Calculated properties

| crystal | space group | case | experiment | theory | remark | surface energy [J/m²] |
|---|---|---|---|---|---|---|
| (111)-oriented HfSi₃₁ surface | I-43m, cubic | - | - | r2SCAN meta-GGA | may be polar | 1.51 |
| (110)-oriented Mg₂LaSi₂ surface | P4/mmm, tetragonal | - | - | r2SCAN meta-GGA | - | 1.08 |
| (01-11)-oriented AlBaSiH surface | P3m1, trigonal | - | - | r²SCAN+rVV10 | may be polar | 1.03 |
| La2SbTe | P4/mmm | (001) surface | - | r²SCAN+rVV10 | - | 0.65 |
| (101)-oriented AuSc₂ surface | Pnma, orthorhombic | - | - | r2SCAN meta-GGA | - | 1.52 |
| (111)-oriented Sn₃Li surface | I4/mmm, tetragonal | - | - | r²SCAN+rVV10 | - | 0.48 |
| (111)-oriented Os₂CeB₂ surface | Fddd, orthorhombic | - | - | r²SCAN+rVV10 | - | 2.14 |
| (111)-oriented γ-Ni surface | - | - | Ni (Fm-3m): mean surface energy = 1.81 J/m² (at the melting point) | r²SCAN+rVV10 | - | 2.46 |
| ZrOs | Pm-3m | (211) surface | - | r2SCAN meta-GGA | - | 2.72 |
| (110)-oriented Heusler AlHfCu₂ surface | - | - | - | r²SCAN+rVV10 | - | 2.18 |
| (113)-oriented Mg₂YGe₂ surface | P4/mmm, tetragonal | - | - | r2SCAN meta-GGA | - | 0.97 |
| (111)-oriented RuSc₂Li surface | Fm-3m, cubic | another cut | - | r2SCAN meta-GGA | - | 1.27 |
| ScAuAl | P-62c | (10-12) surface | - | r2SCAN meta-GGA | - | 1.50 |
| (111)-oriented TlLa₃O surface | Pm-3m, cubic | - | - | r²SCAN+rVV10 | - | 1.17 |
| (110)-oriented PbRhLi₂ surface | F-43m, cubic | - | - | r²SCAN+rVV10 | - | 1.03 |
| (111)-oriented In₂RhLi surface | Fm-3m, cubic | - | - | r2SCAN meta-GGA | - | 0.91 |